Calculated properties

1. thermal ALD of Cu on Cu(111) from Cu(P(CH3)3)Cp, then O3, then H2, doses: 10 Pa for 2 s then 100 Pa for 10 s then 100 Pa for 10 s, with 5 s purges: a mean-field microkinetic model on RPBE//rev-vdW-DF2 (worse than guessing on published processes) (remark: this model missed its lab check; the precursor already loosens a ligand as it lands; the model has no sink for the precursor's carbon, so any that stays limits growth; saturation is unsure, as dense layers rebuild the surface; no growth of Cu; that may be false, as this functional puts deposition too far uphill) net Cu growth per cycle (300 °C) 0.0093 atoms/nm², net Cu growth per cycle (400 °C) 0.0098 atoms/nm²